Computed values

Si0.5Ge0.5(100)-(2×1):H surface (initially one H per dimer atom) with HF added at a coverage of 4.9 nm⁻², recoil ejection of SiF3 from the surface, kick along the outward normal to the group SiF3 as a whole, which has 1 Si-Ge bond to the surface and whose Si lies 1.44 Å below the highest atom, 1.22 nm² cell at 0 K by r2SCAN molecular dynamics (remark: not checked against measurements; may be off, as the trajectory didn't conserve energy well; a weaker kick sends it skimming sideways, and might free it in the end; the threshold for a recoil of one of its atoms alone could be quite different) => threshold energy for recoil ejection of Si in the form of SiF3(GeH2) 4.67 eV